Calculated properties

Crystal & System & Functional & Result \\
\hline
transition state 2 of the Sc(OH)2(H2O)-NHSc(OH)2(H2O) + HF2⁻ reaction in aqueous solution (Sc–N scission, cluster model of ScN) & 3 further explicit waters, etchant at 1 mol/L, a path on which the metal first binds the new group; at this point: Sc-F forms and Sc-O breaks & B3LYP-D4/C-PCM & scandium–nitrogen separation along the bond to the leaving group 2.219 angstrom; magnitude of the imaginary frequency ν‡ 109 cm⁻¹; bond-forming Sc–F distance 2.585 angstrom; angle between the forming bond and the leaving-group bond 139 ° \\
intermediate for aqueous cleavage of the Sc-N bond in the ScCl2(H2O)-NHSc(OH)2(H2O) cluster model of ScN by HF in the presence of H3O⁺ & 3 further explicit waters, etchant at 1 mol/L, its parts already together, a path on which the metal first binds the new group; at this point: with the bond whole and a new group other than water on the metal & B3LYP-D4/C-PCM & scandium–nitrogen separation along the bond to the leaving group 2.194 angstrom; new Sc–F bond length 1.977 angstrom; angle of the new bond relative to the bond to the leaving group 102 ° \\